Calculated properties

formula; symmetry; case; method; remark; result
Sr7ZrSi6O21; R-3; -; r2SCAN; "has imaginary modes; without LO-TO splitting"; top zone-centre optical mode 1058 cm-1
CoAsS; Pmn2₁; -; r2SCAN with spin–orbit coupling; The undoped crystal's own electrons and holes change the coefficient by 10 μV/K or more up to 10¹⁹ per cm³ at 300 K, up to 10²⁰ at 600 K and up to 10²⁰ at 900 K, and the second set's often at heavier doping and lower temperature too. Those values hang on the gap, and on giving electrons and holes the same relaxation time. r2SCAN usually makes a gap too narrow. HSE06 gives these bands a gap of 0.78 eV; "S_undoped(300 K) 72 uV/K; S_undoped(600 K) 36 uV/K; S_undoped(900 K) 15 uV/K"
Rb(HF)(H₂PO₄); Pna2₁; -; r2SCAN; -; "phonon cutoff frequency 2930 cm-1; highest longitudinal-optic mode frequency at the Brillouin zone centre 2883 cm-1; mean phonon frequency 744 cm-1; first-moment Debye temperature 1427 K; maximum phonon gap 992 cm-1; zero-point energy 138.4 meV per atom"
YGaI; P3̄m1; free carriers (electrons); r2SCAN with spin–orbit coupling; The undoped crystal's own electrons and holes change the coefficient by 10 μV/K or more up to 10²⁰ per cm³ at 300 K, up to 10²¹ at 600 K and up to 10²¹ at 900 K, and the second set's often at heavier doping and lower temperature too. Those values hang on the overlap, and on giving electrons and holes the same relaxation time. r2SCAN can close a real gap. HSE06 gives these bands no gap; "(PF/τ)_max (300 K) 6.5 ×10¹⁰ W/(m K² s); (PF/τ)_max (600 K) 16 ×10¹⁰ W/(m K² s); (PF/τ)_max (900 K) 26 ×10¹⁰ W/(m K² s)"